Simulation summary

Ta2O5 (tantalum oxide) (Pmmn, orthorhombic), at 12 GPa
functional: PBE
change in volume: -5.017 %

intermetallic FeCo2Mn (P4mm, tetragonal)
functional: SevenNet-0 (machine-learned potential)
energy of formation: -0.01 eV per atom